## P21/c Hf0.5Zr0.5O2 with 6.25% of the cations replaced by Si, epitaxially strained to the (111) plane of the polar phase at -2% biaxial strain, in its own lowest-energy orientation, single Hf15Zr15Si2O64 SQS
r2SCAN meta-GGA results
remark: not checked against measurements; the monoclinic phase is strongly distorted
energy difference from the polar Pca2_1 film, E − E_film(Pca2_1): -39.2 meV per formula unit